A neutral Al-on-As antisite defect (site 7 of 7) in In4GaAl2As7 [P1, #1] (28-atom cell, from the pure elements) was studied in r²SCAN (remark: doubtful: it includes the strain energy of another functional's geometry), where its ΔE_f equals 3.3 eV.
S on the Se site (next to 2 Sn and 1 V) in a sheet of VSnSe4 (12.5% S) was studied in HSE06, where its cell spin magnetic moment equals 2.005 Bohr magnetons and its largest atomic spin magnetic moment equals 1.498 Bohr magnetons.
BaAu2SiSe4 [I222, #23] was studied in PET-OMAD-S (machine-learned potential), where its minimum optical phonon frequency ω_min at the Γ point (imaginary modes negative) equals 26.16 1/cm.
Within HSE06, Br on the P site in molybdenum monophosphide [P3m1, #156] (1 in 18) is found to have a DOS within ~0.4 eV of E_F of 0.292 states/eV per atom.
Within OFR2, Lu2ZrTiO7 [Imma, #74] is found to have a directional harmonic mean hole mass ⟨1/m_h*⟩⁻¹ of 1.136 m0.
Within r²SCAN, As on the Se site in Cs2Li2ZrSe4 [C222, #21] (1 in 16) is found to have a substitution energy of 2.6 eV.
Within GW (G0W0 from r2SCAN), KRb3Ge2I8 [Amm2, #38] is found to have a theoretical VBM–CBM gap of 1.7 eV.
Within r²SCAN, a (010) surface slab of Ba3IrO6 (about 12 Å thick (on the ordered crystal's own axes), with Se for the outermost O) is found to have a DOS within ~0.2 eV of E_F of 0.311 states/eV per atom, a spin polarization near E_F of -99.98 % and a largest atomic spin magnetic moment of 1.202 Bohr magnetons.